First-principles data

Task: estimate the EAM (force field) result for Cu2Ni2Co3 [C2/m, monoclinic].
Answer: softest optical mode frequency at q = 0 (negative if unstable) 109.7 cm⁻¹

Task: estimate the HSE06 hybrid DFT result for Ir2B3 [P63/mmc].
Answer: softest optical mode frequency at q = 0 (negative if unstable) 78.16 cm⁻¹

Q: What does HSE06 hybrid DFT give for In3Pd2Y [P6/mmm, hexagonal]?
A: The softest optical mode frequency at q = 0 (negative if unstable) is -38.12 cm⁻¹.

Q: What does MACE-MPA-0 (machine-learned potential) give for MoCo4Nb [C2/m, monoclinic]?
A: The softest optical mode frequency at q = 0 (negative if unstable) is 40.18 cm⁻¹.

Q: What does MACE-MPA-0 (machine-learned potential) give for NbAu2Zn [Fm-3m]?
A: The softest optical mode frequency at q = 0 (negative if unstable) is 71.03 cm⁻¹.

Q: What does rigid-ion Morse (force field) give for Ba3Sc4O9 [R-3]?
A: The softest optical mode frequency at q = 0 (negative if unstable) is 50.10 cm⁻¹.

Q: What does MACE-MPA-0 (machine-learned potential) give for Al5Co2Ta [I4/mmm, tetragonal]?
A: The softest optical mode frequency at q = 0 (negative if unstable) is 117.9 cm⁻¹.

Task: estimate the HSE06 hybrid DFT result for Zr3In2Ga [P4/mmm].
Answer: softest optical mode frequency at q = 0 (negative if unstable) 77.25 cm⁻¹

Q: What does MACE-MPA-0+D3(BJ) (machine-learned potential) give for In2BaO4 [I4/mmm, tetragonal]?
A: The softest optical mode frequency at q = 0 (negative if unstable) is -103.6 cm⁻¹.

Task: estimate the PET-OMat-S (machine-learned potential) result for Ni5Cu3Ru [I-4m2, tetragonal].
Answer: softest optical mode frequency at q = 0 (negative if unstable) 68.22 cm⁻¹

Task: estimate the MACE-MPA-0 (machine-learned potential) result for Rh3Pt2Co2 [R3m, rhombohedral].
Answer: softest optical mode frequency at q = 0 (negative if unstable) 46.34 cm⁻¹

Q: What does PET-OMat-S (machine-learned potential) give for Cd5Hg2Te7 [R3m]?
A: The softest optical mode frequency at q = 0 (negative if unstable) is 14.59 cm⁻¹.

Task: estimate the MACE-MPA-0 (machine-learned potential) result for SnZrSi4CGe5 [R3, rhombohedral] (remark: doubtful: it relaxed to a cell whose proportions differ from the given one's by over 8%).
Answer: softest optical mode frequency at q = 0 (negative if unstable) 30.90 cm⁻¹

Task: estimate the SevenNet-0 (machine-learned potential) result for Ru5Al2 [R-3m].
Answer: softest optical mode frequency at q = 0 (negative if unstable) 51.32 cm⁻¹

Q: What does SevenNet-l3i5 (machine-learned potential) give for CdBa2H6 [I4/mmm, tetragonal]?
A: The softest optical mode frequency at q = 0 (negative if unstable) is -72.86 cm⁻¹.

Task: estimate the PET-OMat-S (machine-learned potential) result for Ru5Pt2Si2Ge2 [P3m1].
Answer: softest optical mode frequency at q = 0 (negative if unstable) 48.80 cm⁻¹

Task: estimate the r²SCAN+D3(BJ) result for C14H12N2S4 [P-1, triclinic] (at 2 GPa).
Answer: softest optical mode frequency at q = 0 (negative if unstable) 67.05 cm⁻¹

Q: What does PET-OMat-S (machine-learned potential) give for Ag3Ni4Co [P4mm, tetragonal]?
A: The softest optical mode frequency at q = 0 (negative if unstable) is 92.98 cm⁻¹.

Q: What does DFT (PBEsol) give for CoAu3 [I4/mmm] (remark: not the ground state)?
A: The softest optical mode frequency at q = 0 (negative if unstable) is 93.47 cm⁻¹.

Task: estimate the Stillinger-Weber (force field) result for Hg4Cd2Se3Te3 [P3m1, trigonal].
Answer: softest optical mode frequency at q = 0 (negative if unstable) 21.77 cm⁻¹

Task: estimate the PET-OMat-S (machine-learned potential) result for Ir2Ti2Y [I4/mmm, tetragonal].
Answer: softest optical mode frequency at q = 0 (negative if unstable) 60.71 cm⁻¹

Q: What does DFT (PBEsol) give for Ti2VAu [P4/mmm]?
A: The softest optical mode frequency at q = 0 (negative if unstable) is 130.6 cm⁻¹.

Task: estimate the rVV10 result for ordered TiBr2.5I0.5 [Amm2, orthorhombic].
Answer: softest optical mode frequency at q = 0 (negative if unstable) 45.58 cm⁻¹

Task: estimate the PET-OMat-S (machine-learned potential) result for Zn3Hg2S2Se3 [Imm2, orthorhombic].
Answer: softest optical mode frequency at q = 0 (negative if unstable) 14.54 cm⁻¹